Computed values

YSc3Mg12 (space group P4/mmm) by DFT-r2SCAN -> states at the Fermi level 0.88 per eV per atom
Hf2Mn7 (space group C2/m) by DFT-r2SCAN -> electrons per atom (filled shells, Hf 5d) 3.3, band centre from the Fermi level (filled shells, Hf 5d) -2.06 eV, electrons per atom (filled shells, Mn 3d) 5.7, band centre from the Fermi level (filled shells, Mn 3d) -2.74 eV
MnSbO4 (space group Pnc2) by r²SCAN+U -> volume 10.9 Å³/atom
In2ThSnTe4 (space group P2/m) by r²SCAN+rVV10 -> band centre from the valence band top (filled shells, Te 5p) -3.02 eV
C13H17NO3 (space group P-1) by r²SCAN+rVV10 -> electrons per atom (filled shells, C 2p) 2.7, band centre from the valence band top (filled shells, C 2p) -4.79 eV, electrons per atom (filled shells, H 1s) 0.6, band centre from the valence band top (filled shells, H 1s) -5.18 eV, electrons per atom (filled shells, O 2p) 4.6, band centre from the valence band top (filled shells, O 2p) -4.17 eV
Li4VBr6F (space group Cm) by r²SCAN+U+rVV10 -> electron mass (along a) 12 m_e, electron mass (along b) 32 m_e
MgTeO4 (space group P2/c) by DFT-r2SCAN -> field gradient Vzz (Mg) -1.28 ×10²¹ V/m², field gradient's asymmetry (Mg) 0.36, quadrupole coupling size (Mg) 6.17 MHz, highest NQR line (Mg) 1.81 MHz, field gradient Vzz (Te) -10.6 ×10²¹ V/m², field gradient's asymmetry (Te) 0.85
Na2BeSiS4 (space group I-4) by DFT-r2SCAN -> electron mass (in the ab plane) 0.84 m_e, electron mass (along c) 0.49 m_e